Simulation summary

LAK + Boltzmann transport with a constant relaxation time predicts that CsCl-type ScRh (r2SCAN structure) (remark: the same calculation in r2SCAN missed its lab check on Hall coefficients for a constant mean free path) has a normal Hall coefficient at 295 K (low field, negative for n-type conduction) of 4.50 ×10⁻¹⁰ m³/C. PBEsol + Boltzmann transport with a constant mean free path gives tetragonal tetraberyllium boride (Be<sub>4</sub>B) (space group P4/nmm) (r2SCAN structure) (remark: the same calculation in r2SCAN missed its lab check; so anisotropic that a polycrystal's value can lie far from the mean) an ordinary low-field Hall coefficient R<sub>H</sub> for B ∥ a at 295 K (negative for electrons) of 1.34 ×10⁻¹⁰ m³/C, an ordinary weak-field Hall coefficient at 295 K with the field along the c axis (negative for electron-like carriers) of -0.574 ×10⁻¹⁰ m³/C and a direction-averaged ordinary low-field Hall coefficient R<sub>H</sub> at 295 K (negative for electrons) of 0.703 ×10⁻¹⁰ m³/C. r²SCAN + Boltzmann transport with electron-phonon scattering gives sudburyite (palladium antimonide) (remark: this method missed its lab check on Hall coefficients for a constant mean free path) an ordinary low-field Hall coefficient R<sub>H</sub> for B ∥ a at 295 K (negative for electrons) of -0.918 ×10⁻¹⁰ m³/C, an ordinary weak-field Hall coefficient at 295 K with the field along the c axis (negative for electron-like carriers) of -1.82 ×10⁻¹⁰ m³/C, a direction-averaged ordinary low-field Hall coefficient R<sub>H</sub> at 295 K (negative for electrons) of -1.22 ×10⁻¹⁰ m³/C and a phonon-limited Hall mobility at 295 K from direction-averaged transport coefficients of 8.4 cm²/Vs. PBEsol + Boltzmann transport with a constant relaxation time predicts that cubic Li<sub>2</sub>MgPb (space group Fm-3m) (r2SCAN structure) (remark: the same calculation in r2SCAN missed its lab check on Hall coefficients for a constant mean free path; the mean Hall coefficient's sign depends on the scattering that is assumed) has a normal Hall coefficient at 295 K (low field, negative for n-type conduction) of -1.68 ×10⁻¹⁰ m³/C. r²SCAN + Boltzmann transport with a constant relaxation time gives orthorhombic YRhGa (space group Pnma) (r2SCAN structure, axes b < a < c) (remark: this method missed its lab check on Hall coefficients for a constant mean free path; so anisotropic that a polycrystal's value can lie far from the mean) an ordinary low-field Hall coefficient R<sub>H</sub> for B ∥ a at 295 K (negative for electrons) of 4.78 ×10⁻¹⁰ m³/C, an initial slope dρ_H/dB of the ordinary Hall resistivity for B ∥ b at 295 K (negative if electron-like) of -8.37 ×10⁻¹⁰ m³/C, an ordinary weak-field Hall coefficient at 295 K with the field along the c axis (negative for electron-like carriers) of 3.58 ×10⁻¹⁰ m³/C and a direction-averaged ordinary low-field Hall coefficient R<sub>H</sub> at 295 K (negative for electrons) of -0.003 ×10⁻¹⁰ m³/C. LAK + Boltzmann transport with a constant relaxation time predicts that hexagonal HfRuSi (space group P-62m) (r2SCAN structure) (remark: the same calculation in r2SCAN missed its lab check on Hall coefficients for a constant mean free path; so anisotropic that a polycrystal's value can lie far from the mean) has an ordinary low-field Hall coefficient R<sub>H</sub> for B ∥ a at 295 K (negative for electrons) of -0.395 ×10⁻¹⁰ m³/C, an ordinary weak-field Hall coefficient at 295 K with the field along the c axis (negative for electron-like carriers) of -9.25 ×10⁻¹⁰ m³/C and a direction-averaged ordinary low-field Hall coefficient R<sub>H</sub> at 295 K (negative for electrons) of -3.35 ×10⁻¹⁰ m³/C. PBEsol + Boltzmann transport with a constant mean free path gives orthorhombic CuBi (space group Pmma) (r2SCAN structure, axes b < a < c) (remark: the same calculation in r2SCAN missed its lab check; without dispersion, so weakly bound layers or chains may lie too far apart; so anisotropic that a polycrystal's value can lie far from the mean) an ordinary low-field Hall coefficient R<sub>H</sub> for B ∥ a at 295 K (negative for electrons) of 2.57 ×10⁻¹⁰ m³/C, an initial slope dρ_H/dB of the ordinary Hall resistivity for B ∥ b at 295 K (negative if electron-like) of -5.21 ×10⁻¹⁰ m³/C, an ordinary weak-field Hall coefficient at 295 K with the field along the c axis (negative for electron-like carriers) of 0.733 ×10⁻¹⁰ m³/C and a direction-averaged ordinary low-field Hall coefficient R<sub>H</sub> at 295 K (negative for electrons) of -0.636 ×10⁻¹⁰ m³/C. r²SCAN + Boltzmann transport with a constant mean free path predicts that Pd3Si (space group Pnma) (r2SCAN structure, axes c < a < b) (remark: this method missed its lab check; the bands' parts of the mean Hall coefficient nearly cancel, so unequal scattering could change even its sign) has an ordinary low-field Hall coefficient R<sub>H</sub> for B ∥ a at 295 K (negative for electrons) of 7.93 ×10⁻¹⁰ m³/C, an initial slope dρ_H/dB of the ordinary Hall resistivity for B ∥ b at 295 K (negative if electron-like) of -11.7 ×10⁻¹⁰ m³/C, an ordinary weak-field Hall coefficient at 295 K with the field along the c axis (negative for electron-like carriers) of 5.14 ×10⁻¹⁰ m³/C and a direction-averaged ordinary low-field Hall coefficient R<sub>H</sub> at 295 K (negative for electrons) of 0.446 ×10⁻¹⁰ m³/C. r²SCAN with spin–orbit coupling + Boltzmann transport with a constant relaxation time gives tetragonal LuAg<sub>4</sub> (space group I4/m) (r2SCAN structure) (remark: the same calculation in r2SCAN missed its lab check on Hall coefficients for a constant mean free path; a component's sign depends on the scattering that is assumed) an ordinary low-field Hall coefficient R<sub>H</sub> for B ∥ a at 295 K (negative for electrons) of 1.04 ×10⁻¹⁰ m³/C, an ordinary weak-field Hall coefficient at 295 K with the field along the c axis (negative for electron-like carriers) of -1.13 ×10⁻¹⁰ m³/C and a direction-averaged ordinary low-field Hall coefficient R<sub>H</sub> at 295 K (negative for electrons) of 0.320 ×10⁻¹⁰ m³/C. PBEsol + Boltzmann transport with a constant mean free path predicts that tetragonal SrNi<sub>2</sub>Sb<sub>2</sub> (space group I4/mmm) (r2SCAN structure) (remark: the same calculation in r2SCAN missed its lab check) has an ordinary low-field Hall coefficient R<sub>H</sub> for B ∥ a at 295 K (negative for electrons) of 2.21 ×10⁻¹⁰ m³/C, an ordinary weak-field Hall coefficient at 295 K with the field along the c axis (negative for electron-like carriers) of 0.022 ×10⁻¹⁰ m³/C and a direction-averaged ordinary low-field Hall coefficient R<sub>H</sub> at 295 K (negative for electrons) of 1.48 ×10⁻¹⁰ m³/C. r²SCAN with spin–orbit coupling + Boltzmann transport with a constant relaxation time predicts that Ta6S (space group P-1) (r2SCAN structure, axes a < c < b) (remark: the same calculation in r2SCAN missed its lab check on Hall coefficients for a constant mean free path; the mean Hall coefficient's sign depends on the scattering that is assumed) has a direction-averaged ordinary low-field Hall coefficient R<sub>H</sub> at 295 K (negative for electrons) of -6.67 ×10⁻¹⁰ m³/C. PBEsol + Boltzmann transport with a constant relaxation time predicts that tetragonal CaCu<sub>2</sub>Si<sub>2</sub> (space group I4/mmm) (r2SCAN structure) (remark: the same calculation in r2SCAN missed its lab check on Hall coefficients for a constant mean free path) has an ordinary low-field Hall coefficient R<sub>H</sub> for B ∥ a at 295 K (negative for electrons) of 0.347 ×10⁻¹⁰ m³/C, an ordinary weak-field Hall coefficient at 295 K with the field along the c axis (negative for electron-like carriers) of -0.398 ×10⁻¹⁰ m³/C and a direction-averaged ordinary low-field Hall coefficient R<sub>H</sub> at 295 K (negative for electrons) of 0.098 ×10⁻¹⁰ m³/C.